the reaction CH3OH* → CH3O* + H* on Ir(111) precovered with 13.6 F per nm², 1.03 nm² cell by optB88-vdW//rev-vdW-DF2 (remark: not checked against measurements) => reaction energy relative to isolated adsorbed species, without coadsorbate interactions 1.17 eV
(2×1)-reconstructed Si(100) with each dimer capped by one NH2 and one H (NH2 groups all on the same side of the row), reaction Si-H* + SiMe3(NMe2) → Si-SiMe3* + HNMe2 (SiMe3(NMe2) = (dimethylamino)trimethylsilane), 1.18 nm² of surface per supercell by HSE06-D3(BJ)//r²SCAN+rVV10 (remark: not checked against measurements) => reaction energy before product desorption, relative to the separated reactants -0.54 eV, ΔE, separated reactants → separated products -0.14 eV, desorption energy E_des of the gas-phase product 0.41 eV
Al(CH3)BrCl(ads) → AlBrCl(ads) + CH3(ads) on Al3Ta(110) with Al termination by rev-vdW-DF2 (remark: this method puts whole depositions too far uphill) => reaction energy relative to isolated adsorbed species, without coadsorbate interactions 0.61 eV
amorphous MgSiO3, reaction Mg-O + HF → Mg-F + H-O of one molecule with one Mg-O bond, at one 3.05 Å bond picked as typical, with the attacked Mg bonded to 5 O, and the leaving O to 2 Si at angles of 77° and 149° to the bond by r²SCAN+rVV10 (remark: this method missed its lab check on reaction energies; a learned potential made the glass; other bonds change too; the search is unsure in glasses with a metal; the attacked bond doesn't fully break; counted from a lower form of the glass) => energy of the product minus that of the free molecule plus the empty glass 0.20 eV